Task: estimate the r2SCAN's bands fitted to HSE06's (with spin-orbit coupling) result for Be2SnGeP4 (space group I-4).
Answer: band-gap energy of the bands employed, from HSE06 with spin-orbit coupling (SOC) 1.59 eV

Q: What does r2SCAN's bands fitted to HSE06's (with spin-orbit coupling) give for Ga2TeS2 (space group I41md)?
A: The band-gap energy of the bands employed, from HSE06 with spin-orbit coupling (SOC) is 2.87 eV.

Task: estimate the r2SCAN's bands fitted to HSE06's (with spin-orbit coupling) result for MgBe2Se3 (space group Cmc21) (temperature: 900, bands: hse06, carriers: electrons, doping: 19).
Answer: band-gap energy of the bands employed, from HSE06 with spin-orbit coupling (SOC) 4.23 eV

Q: What does r2SCAN's bands fitted to HSE06's (with spin-orbit coupling) give for Ca3SnF2 (space group Cmcm)?
A: The band-gap energy of the bands employed, from HSE06 with spin-orbit coupling (SOC) is 1.39 eV.

Task: estimate the r2SCAN's bands fitted to HSE06's (with spin-orbit coupling) result for ZnAlSbTe (space group R3m).
Answer: band-gap energy of the bands employed, from HSE06 with spin-orbit coupling (SOC) 1.75 eV

Q: What does r2SCAN's bands fitted to HSE06's (with spin-orbit coupling) give for Sc3InS6 (space group R3)?
A: The band-gap energy of the bands employed, from HSE06 with spin-orbit coupling (SOC) is 2.38 eV.

Q: What does r2SCAN's bands fitted to HSE06's (with spin-orbit coupling) give for Ge2SeS (space group P21/m)?
A: The band-gap energy of the bands employed, from HSE06 with spin-orbit coupling (SOC) is 1.52 eV.

Q: What does r2SCAN's bands fitted to HSE06's (with spin-orbit coupling) give for CaYO(BO3) (space group Pnma)?
A: The band-gap energy of the bands employed, from HSE06 with spin-orbit coupling (SOC) is 6.06 eV.

Task: estimate the r2SCAN's bands fitted to HSE06's (with spin-orbit coupling) result for ordered Mg0.2Zn0.8Se (space group I-4) (temperature: 900, bands: hse06, carriers: electrons, doping: 19).
Answer: band-gap energy of the bands employed, from HSE06 with spin-orbit coupling (SOC) 2.57 eV

Q: What does r2SCAN's bands fitted to HSE06's (with spin-orbit coupling) give for Cu2ZnSiSe3S (space group Cm)?
A: The band-gap energy of the bands employed, from HSE06 with spin-orbit coupling (SOC) is 1.75 eV.

Task: estimate the r2SCAN's bands fitted to HSE06's (with spin-orbit coupling) result for wurtzite-derived orthorhombic zinc tin nitride (space group Pna21).
Answer: band-gap energy of the bands employed, from HSE06 with spin-orbit coupling (SOC) 1.35 eV

Task: estimate the r2SCAN's bands fitted to HSE06's (with spin-orbit coupling) result for cubic indium zinc sulfide (temperature: 900, bands: hse06, carriers: holes, doping: 19).
Answer: band-gap energy of the bands employed, from HSE06 with spin-orbit coupling (SOC) 2.37 eV

Q: What does r2SCAN's bands fitted to HSE06's (with spin-orbit coupling) give for CuAu-type AIS?
A: The band-gap energy of the bands employed, from HSE06 with spin-orbit coupling (SOC) is 1.32 eV.

Task: estimate the r2SCAN's bands fitted to HSE06's (with spin-orbit coupling) result for Li2SnSeS2 (space group Cmc21).
Answer: band-gap energy of the bands employed, from HSE06 with spin-orbit coupling (SOC) 3.16 eV

Q: What does r2SCAN's bands fitted to HSE06's (with spin-orbit coupling) give for MgCdTe2 (space group P-4m2)?
A: The band-gap energy of the bands employed, from HSE06 with spin-orbit coupling (SOC) is 2.09 eV.

Task: estimate the r2SCAN's bands fitted to HSE06's (with spin-orbit coupling) result for Ga2SiSe (space group I-42d).
Answer: band-gap energy of the bands employed, from HSE06 with spin-orbit coupling (SOC) 1.69 eV

Task: estimate the r2SCAN's bands fitted to HSE06's (with spin-orbit coupling) result for Zn2Ge2SbAs3 (space group C2).
Answer: band-gap energy of the bands employed, from HSE06 with spin-orbit coupling (SOC) 0.68 eV

Q: What does r2SCAN's bands fitted to HSE06's (with spin-orbit coupling) give for LuZnPO (space group R-3m)?
A: The band-gap energy of the bands employed, from HSE06 with spin-orbit coupling (SOC) is 1.77 eV.

Task: estimate the r2SCAN's bands fitted to HSE06's (with spin-orbit coupling) result for hexagonal antiperovskite Ba3SbN.
Answer: band-gap energy of the bands employed, from HSE06 with spin-orbit coupling (SOC) 1.30 eV

Task: estimate the r2SCAN's bands fitted to HSE06's (with spin-orbit coupling) result for chalcopyrite CaGeN2.
Answer: band-gap energy of the bands employed, from HSE06 with spin-orbit coupling (SOC) 4.03 eV

Q: What does r2SCAN's bands fitted to HSE06's (with spin-orbit coupling) give for Ag2Ga2SeS3 (space group C2)?
A: The band-gap energy of the bands employed, from HSE06 with spin-orbit coupling (SOC) is 2.02 eV.

Task: estimate the r2SCAN's bands fitted to HSE06's (with spin-orbit coupling) result for InGeSe3 (space group R-3) (temperature: 600, bands: hse06, carriers: electrons, doping: 19).
Answer: band-gap energy of the bands employed, from HSE06 with spin-orbit coupling (SOC) 1.41 eV

Q: What does r2SCAN's bands fitted to HSE06's (with spin-orbit coupling) give for ZnAlON (space group Pmc21)?
A: The band-gap energy of the bands employed, from HSE06 with spin-orbit coupling (SOC) is 2.51 eV.

Task: estimate the r2SCAN's bands fitted to HSE06's (with spin-orbit coupling) result for BiMgO3 (space group R3).
Answer: band-gap energy of the bands employed, from HSE06 with spin-orbit coupling (SOC) 1.97 eV

Task: estimate the r2SCAN's bands fitted to HSE06's (with spin-orbit coupling) result for AgGaTeS (space group Cc).
Answer: band-gap energy of the bands employed, from HSE06 with spin-orbit coupling (SOC) 1.58 eV

Task: estimate the r2SCAN's bands fitted to HSE06's (with spin-orbit coupling) result for stannite-type CZSiS.
Answer: band-gap energy of the bands employed, from HSE06 with spin-orbit coupling (SOC) 2.54 eV

Q: What does r2SCAN's bands fitted to HSE06's (with spin-orbit coupling) give for Cu2Zn3(AsO4)4 (space group P1)?
A: The band-gap energy of the bands employed, from HSE06 with spin-orbit coupling (SOC) is 2.03 eV.

Task: estimate the r2SCAN's bands fitted to HSE06's (with spin-orbit coupling) result for Rb2HgSnTe4 (space group I-42m) (temperature: 600, bands: hse06, carriers: electrons, doping: 19).
Answer: band-gap energy of the bands employed, from HSE06 with spin-orbit coupling (SOC) 1.08 eV

Q: What does r2SCAN's bands fitted to HSE06's (with spin-orbit coupling) give for K2ZnSnTe4 (space group I-42m)?
A: The band-gap energy of the bands employed, from HSE06 with spin-orbit coupling (SOC) is 1.12 eV.

Task: estimate the r2SCAN's bands fitted to HSE06's (with spin-orbit coupling) result for Cu2MgSiTeSe3 (space group Cm).
Answer: band-gap energy of the bands employed, from HSE06 with spin-orbit coupling (SOC) 1.70 eV

Q: What does r2SCAN's bands fitted to HSE06's (with spin-orbit coupling) give for chalcopyrite BeSnAs2 (space group I-42d)?
A: The band-gap energy of the bands employed, from HSE06 with spin-orbit coupling (SOC) is 1.20 eV.

Task: estimate the r2SCAN's bands fitted to HSE06's (with spin-orbit coupling) result for La2MgTiO6 (space group P21/c).
Answer: band-gap energy of the bands employed, from HSE06 with spin-orbit coupling (SOC) 4.91 eV